| formula | symmetry | functional | bulk modulus [GPa] |
|---|---|---|---|
| PbLaAuSeTe₂ | Cmcm | PET-OMAD-S (machine-learned potential) | 47 |
| Mg₄InSn | P4/mmm | PBEsol | 41 |
| Nb₆SnBi | Pm-3 | r2SCAN | 169 |
| Na₃Sr₃P₂Sb | P-62m | vdW-DF2 | 34 |